DFT results

Calculations on monoclinic Cu$_6$Sn$_5$ (110) grown on cubic CaSe (100) with r2SCAN+rVV10 (remark: this method failed a lab check: work of separation) yield an ideal work of separation of 0.728 J m⁻².